First-principles data

| Formula | Symmetry | System | Method | Remark | Result |
|---|---|---|---|---|---|
| gaseous InMe2(SiH3)⁺ | - | doublet, cation of: dimethyl(silyl)indium | ωB97X-D3(BJ) | - | zero-point energy 2.590 eV |
| amorphous phase of In-Ga-Zn-O with 1:1:4 cation stoichiometry | - | In atom (neighbours O at 2.15, 2.18, 2.19, 2.26 and 2.43 Å; H at 1.77 Å; nearest metal Zn at 3.10 Å; 1.77 Å from the defect) at interstitial H (charge -1; as H on metal; nearest metals In at 1.8 Å, Ga at 2.4 Å, Zn at 2.6 Å, Zn at 2.7 Å and Ga at 3.3 Å) | LAK ΔSCF on r2SCAN geometries | not checked against measurements; a learned potential made the glass; usually not the lowest form at this charge; without the cell's charged background, about 0.2 eV higher per unit of positive charge | core-level In 3d binding-energy shift (relative to its element's mean in the defect-free film) -0.24 eV |
| dissociation of gaseous Au(CO) into Au and CO | - | - | ωB97M-V//ωB97X-D3(BJ) | not checked against measurements | bond dissociation energy at 0 K 0.44 eV |
| otherwise clean Ge(001)-2×1 | - | reaction SiH2* → SiH* + H* (decomposition of an adsorbed fragment; the group's H moves to a surface Ge atom that is bonded to its site) bridging neighbouring atoms of two dimers in one row (Ge and Sn), 2.56 nm² cell | r2SCAN+rVV10 | this method missed its lab check on barriers; the surface rearranged as it relaxed | activation barrier (from the start of the path) 0.97 eV |
| diamond cubic Si | - | As in an interstitial position, energetically preferred configuration in each charge state | HSE | - | change in formation energy at a hydrostatic volume change of -1.5% (charge 0) 179 meV; change in formation energy at a hydrostatic volume change of +1.5% (charge 0) -176 meV; change in formation energy at +2% biaxial strain in the (001) plane in the most favourable orientation (charge 0) -318 meV; change in formation energy at -1% strain under uniaxial stress along [110] in the most favourable orientation (charge 0) -18 meV; change in formation energy at +1% strain under uniaxial stress along [110] in the most favourable orientation (charge 0) -161 meV |
| one Mn atom on a substrate-free 1T-HfSe₂ single layer with an isolated Se vacancy in the upper atomic plane of Se | - | - | HSE06+rVV10 on r2SCAN+rVV10 geometries | the same calculation in r2SCAN+rVV10 missed its lab check | binding energy (at its deepest site, against the free atom, positive if bound) 2.29 eV; energy relative to the free atom (at the transition state for passing through) -0.61 eV; energy relative to an adatom on the pristine sheet (at its deepest site) -0.62 eV; energy relative to an adatom on the pristine sheet (at the transition state for passing through) 1.06 eV |
| β-N₄Si₃ | P6₃/m | vacancy–Ti defect pair (V_N–Ti_Si), charge -2, spin 1/2, on the N site with 3 Si at a mean 1.74 Å, about Cs symmetry, nucleus: N with 2 Si at 1.67 Å and 1 Ti at 2.01 Å, 2.01 Å from the atom with the most spin, mean of 2 alike | HSE | - | principal ¹⁴N hyperfine value (smallest in size) -2.39 MHz; principal ¹⁴N hyperfine value (middle in size) -2.80 MHz; principal ¹⁴N hyperfine value (largest in size) -3.67 MHz; core-polarization part of the isotropic ¹⁴N hyperfine coupling 0.32 MHz |
| RhCl(CO)₂(ads) → Rh(CO)₂(ads) + Cl(ads) on Rh(111) at a Cl precoverage of 6.0 nm⁻² | - | lateral cell area: 1.01 nm² | harmonic transition-state theory on RPBE//rev-vdW-DF2 | any barrier to entering the layer is left out; no saddle, and the path may rise further; may be too fast, as any rise to the separated fragments isn't counted | log10 of the reaction probability per collision from the gas (300 °C, if the layer doesn't block it) -19.7 |